With PBEsol ΔSCF on HSE06 geometries, we obtain for a Si atom (bonded to 3 O at 1.64 to 1.65 Å and 1 Si at 2.48 Å; 1.4 Å from the defect's centre; 5.4 Å into the amorphous SiO2 from the interface at the C face (000-1) of 4H-SiC) at an O vacancy (charge 0; 4.3 Å into the amorphous SiO2 from the interface at the C face (000-1) of 4H-SiC) in a stack of nitrided SiO2 on the (0001) and (000-1) faces of 4H-SiC (remark: atoms' shifts narrowly missed their lab check; one small model of the interface; the frozen core made Si's shifts 12% too large in test molecules; includes this model's interface dipole) a Si 2p core-level shift relative to the mean binding energy inside defect-free 4H-SiC of 1.95 eV, an initial-state term of the Si 2p XPS chemical shift, measured from the mean peak position within the 4H-SiC of the defect-free model of 0.90 eV and a total minus initial-state Si 2p core-level shift, both referenced to the mean line inside defect-free 4H-SiC of 1.05 eV.

Calculations on a Si atom (bonded to 3 O at 1.67 to 1.70 Å and 1 Hf at 2.79 Å; 2.8 Å from the defect's centre; 0.9 Å into the amorphous SiO2 from the interface) at an O vacancy with added H (charge -1; 1.6 Å into the amorphous HfO2 from the interface) in a stack of amorphous HfO2 on amorphous SiO2 with HSE06 ΔSCF (remark: atoms' shifts narrowly missed their lab check; one small model of the interface; includes a wider rearrangement of the stack; atoms move off their sites; the frozen core made Si's shifts 12% too large in test molecules) yield a Si 2p core-level shift relative to the same atom in the defect-free structure of -1.73 eV.

With HSE06 ΔSCF, we obtain for a Si atom (bonded to 1 N at 1.75 Å, 1 S at 2.16 Å and 2 Si at 2.34 to 2.36 Å; bonded to the added S; 1.2 Å into the Si from the interface) at a regular Si-Si bond with added S (charge 0; 0.9 Å into the Si from the interface) in a stack of nitrided SiO2/Si(001) (remark: atoms' shifts narrowly missed their lab check; one small model of the interface; the frozen core made Si's shifts 12% too large in test molecules) a Si 2p CLS vs. the average BE inside defect-free Si of 1.20 eV.

Calculations on a Si atom (bonded to 3 Si at 2.32 to 2.36 Å and 1 Ge at 2.40 Å; 3.9 Å from the defect's centre; 6.3 Å into the Si0.75Ge0.25 from the interface) at a Ge vacancy (charge 0; 6.3 Å into the Si0.75Ge0.25 from the interface) in a stack of SiO2 on Si0.75Ge0.25(001) strained to Si with HSE06 ΔSCF (remark: atoms' shifts narrowly missed their lab check; one small model of the interface; the alloy is an ordered stand-in; the frozen core made Si's shifts 12% too large in test molecules) yield a ΔEB(Si 2p) with respect to the mean EB inside the Si0.75Ge0.25 without the defect of -0.25 eV.